## SnGe3 (P3m1), +0.8% biaxial strain in the (0001) plane
DFT-PBEsol results
strain perpendicular to the (0001) plane: -0.290 %

## ZrTaNbVC4 (R3m), +2% biaxial strain in the (0001) plane
DFT-PBEsol results
strain perpendicular to the (0001) plane: -1.398 %

## In3GaSe3S (P3m1), +0.75% biaxial strain in the (0001) plane
PBE+D3(BJ) results
strain perpendicular to the (0001) plane: -0.466 %

## TiCoNiSi3 (R3m), +2% biaxial strain in the (0001) plane
DFT-PBE results
strain perpendicular to the (0001) plane: -1.649 %

## HfZrN2 (R-3m), -2.25% biaxial strain in the (0001) plane
DFT-PBEsol results
strain perpendicular to the (0001) plane: 1.992 %

## S (P3121), +0.75% biaxial strain in the (0001) plane
PBE+D3(BJ) results
strain perpendicular to the (0001) plane: -0.133 %

## brucite-type H2CoO2, -0.8% biaxial strain in the (0001) plane
r²SCAN+rVV10 results
strain perpendicular to the (0001) plane: 0.702 %

## In2Al3As5 (R3m), +3% biaxial strain in the (0001) plane
DFT (LDA) results
strain perpendicular to the (0001) plane: -1.642 %